Simulation summary

amorphous Al2O3 with 7.2 OH per nm², reaction O-[C3H9Si]* + HfCl4 → O-HfCl3* + [C3H9Si]Cl at a full inhibitor layer of (dimethylamino)trimethylsilane (bound by SiMe3(NMe2) + H* → SiC3H9* + C2H7N; 2.7 per nm²), 1.11 nm² cell; r²SCAN+rVV10 (remark: not checked against measurements; one patch of a glass that a learned potential made; the slab has a lower form); transition-state energy (relative to the separated reactants) 0.46 eV; activation barrier (from the adsorbed state) 1.23 eV; reaction energy (from the separated reactants to the adsorbed products) -0.39 eV; reaction energy (from the separated reactants to the separated products) -0.84 eV
β-phase Si3N4(0001) covered by 6.0 OH and 6.0 NH per nm², reaction O-[C3H9Si]* + Ru(EtCp)2 → O-Ru(EtCp)* + [C3H9Si]EtCp (Ru(EtCp)2 = bis(ethylcyclopentadienyl)ruthenium) at a full inhibitor layer of (dimethylamino)trimethylsilane (bound by SiMe3(NMe2) + H* → SiC3H9* + C2H7N; 2.0 per nm²), less one molecule per cell,, simulation cell cross-section 1.50 nm²; ωB97M-V//r²SCAN+rVV10 (remark: not checked against measurements; from a constrained structure, not a true saddle; the slab has a lower form); transition-state energy (relative to the separated reactants) 4.73 eV; activation barrier (from the adsorbed state) 5.96 eV
amorphous HfO2 with 6.7×10¹⁴ OH/cm², reaction O-H* + HfCp2Cl2 → O-Hf(C5H5)2Cl* + HCl (HfCp2Cl2 = dichlorobis(cyclopentadienyl)hafnium) at a full inhibitor layer of acetylacetone (enol) (bound by Hacac + OH* → C5H7O2* + H2O; 3.3 per nm²), less one molecule per cell,, simulation cell cross-section 1.19 nm²; ωB97M-V//r²SCAN+rVV10 (remark: not checked against measurements; a higher saddle may lie on the way; from a constrained structure, not a true saddle; one patch of a glass that a learned potential made; the true top may be higher); transition-state energy (relative to the separated reactants) 2.43 eV; activation barrier (from the adsorbed state) 3.21 eV; shift of the transition-state energy by the inhibitor (inhibited less uninhibited surface, each at its best site) 3.04 eV
a-SiO2 (normal density, bond-switching model), reaction Si-O + NH3 → Si-NH2 + H-O of one molecule with one Si-O bond, attack on the Si of an SiO4 unit at one 1.63 Å bond chosen for a low saddle point, leaving O shared by 2 Si with a bridging angle of 131°; r²SCAN on r²SCAN+rVV10 geometries (remark: barely checked against measurements; the glass is a bond-switching model; probably about 0.2 eV too low, to judge by coupled cluster on molecules); transition-state energy (relative to the free gas and the empty glass) 0.72 eV; activation barrier (from the molecule's lowest state beside the bond) 1.05 eV
bare Ru(0001), reaction Hf(OtBu)4 → C16H35HfO4* + H* (by C-H scission; Hf(OtBu)4 = tetrakis(tert-butoxo)hafnium) at a full inhibitor layer of butanethiol (bound by BuSH → C4H9S* + ½ H2; 5.7 per nm²), 1.57 nm² cell; rev-vdW-DF2//r²SCAN+rVV10 (remark: not checked against measurements; from a constrained structure, not a true saddle; the inhibitors move aside, over an unknown barrier); transition-state energy (relative to the separated reactants) 4.54 eV; activation barrier (from the adsorbed state) 5.19 eV; shift of the transition-state energy by the inhibitor (inhibited less uninhibited surface, each at its best site) 6.08 eV
TiN (100), bare, reaction [C4H4N]* + Ru(tmm)(CO)3 → [C4H4N]Ru(tmm)(CO)2* + CO (Ru(tmm)(CO)3 = tricarbonyl(trimethylenemethane)ruthenium) at a full inhibitor layer of pyrrole (bound by pyrrole → C4H4N* + ½ H2; 3.9 per nm²), less one molecule per cell,, simulation cell cross-section 1.78 nm²; r²SCAN+rVV10 (remark: not checked against measurements; an unconfirmed saddle); transition-state energy (relative to the separated reactants) 0.49 eV; activation barrier (from the adsorbed state) 1.66 eV
bare W(110), reaction Ru(dmpd)2 → C14H21Ru* + H* (by C-H scission; Ru(dmpd)2 = bis(2,4-dimethylpentadienyl)ruthenium), 1.13 nm² cell; rev-vdW-DF2//r²SCAN+rVV10 (remark: r2SCAN+rVV10 missed its lab check on barriers; crowded by its periodic images); transition-state energy (relative to the separated reactants) -4.15 eV
bare Cu(111), reaction Ru(dmbd)(CO)3 → Ru(dmbd)(CO)2* + CO* (Ru(dmbd)(CO)3 = tricarbonyl(2,3-dimethylbutadiene)ruthenium) at a full inhibitor layer of pyridine (bound by pyridine → C5H4N* + ½ H2; 4.7 per nm²), 1.48 nm² cell; optB88-vdW//r²SCAN+rVV10 (remark: not checked against measurements; from a constrained structure, not a true saddle); transition-state energy (relative to the separated reactants) 2.63 eV; activation barrier (from the adsorbed state) 3.28 eV